DFT results

Co3PbSn5 (C2/m); r2SCAN meta-GGA; largest atomic moment: 1.13 μB; magnetisation: 0.12 T; size of the spin polarisation at Fermi level: 67 %; lead of parallel spins over the best other order: 21 meV per magnetic atom